First-principles data

When CrAs₂O₇ (P1̄, No. 2) is calculated with r2SCAN, the volume is 13 Å³ per atom.

When CoMn2O4 (I41/amd) is calculated with r2SCAN+rVV10, the volume is 11 Å³ per atom.

We ran PBEsol+U+V (U and V by linear response) on CsNi₃F₁₂ (P3̄, No. 147) (element: Ni) and found that its band gap by PBEsol+U+V is 1.94 eV.

We ran r2SCAN+rVV10 on Tl₂PdI₄Br₂ (P2₁/c, No. 14) and found that its volume is 33 Å³ per atom.